r²SCAN run on ordered TaGe1.5Si0.5 in P3112 finished: K0 = 171 GPa
r2SCAN+rVV10 run on AuRhS2 in P63/mmc, (10-10) surface finished: surface energy σ = 0.86 J/m2
r²SCAN run on Ti3V5Co8Cu3Si8 in Pmm2 finished: volume = 12.6 Å^3/atom
r²SCAN run on MgRuGa2 in Fm-3m finished: density = 7.43 g/cm3, E_coh = 3.57 eV atom⁻¹, N(EF) = 0.558 per eV per atom
PET-MAD, on structures that it relaxed and DFT didn't run on Zn15PdTe15(010) slab in Pmn21 (remark: on (010), next to Pd) finished: MLIP activation barrier Ea for H2S dissociation from the gas phase at MLIP-optimized geometries = 0.13 eV, activation energy for H2S* dissociation (ML potential energies and geometries) = 0.88 eV, transition-state energy for H2S dissociation (MLIP energies and geometries) = 0.13 eV
r²SCAN run on Zr3Ta2N4(10-10) slab in P63/mmc finished: surface energy σ = 2.39 J/m2
derived from HSE06, and from the study of a defect (r2SCAN+rVV10, against HSE06's band edges, with one trapped carrier's self-interaction removed) run on ordered CsSbTe0.5Se1.5 in P-1, Sn(Sb) finished: distance from the dopant's acceptor transition level to the nearer of the VBM and CBM = 0.91 eV
r²SCAN run on alpha-Fe6Ga5(11-2) slab finished: surface energy σ = 1.68 J/m2
r2SCAN+rVV10 run on Ru2SnTe in Pmn21 finished: K0 = 155 GPa
r²SCAN run on Ti3Tl2B4(0001) slab in P-3m1 finished: surface energy σ = 0.15 J/m2
r2SCAN+rVV10 run on Li2ZnGaAlS5 in C2 finished: net spin moment = 0.00 μB per atom
r²SCAN run on rhodium silicide in P63/mmc finished: K0 = 201 GPa